First-principles data

When (001)-oriented polar orthorhombic Hf0.5Zr0.5O2 (space group Pca2_1) between short-circuited titanium-terminated TiN(111) electrodes (8 cation planes thick, ordered alloy, rock-salt TiN strained to fit the film, abrupt single-domain model, polarization counted from cubic fluorite, with 1/2 H added for each outermost cation at its top interface) is calculated with r2SCAN+rVV10 (remark: not checked against measurements), the difference in electron barrier height averaged over both contacts (upward minus downward polarisation) is 0.54 eV, the areal energy difference ΔE/A (polarised up minus polarised down) is -0.02 J/m2 and the top electrode (TE) bias at which neither polarisation direction is energetically favoured (first-order approximation) is 0.02 V.

We ran DFT-PBEsol on the band of the free N-H stretch of hydrogen-bonded NH2 bonded to Hf and Si (one mode per cell) at the reacting site after the step N-H* + HfCl4 → N-HfCl3* + HCl on (10-10) surface of β-Si3N4 bearing 4.5 NH2 and 4.5 NH per square nanometer (supercell cross-section 1.3 nm²) (remark: not checked against measurements; the product may have lower forms; rough, from few k-points) and found that its integrated IR absorption intensity per cell, summed over both in-plane polarisations is 24 km/mol.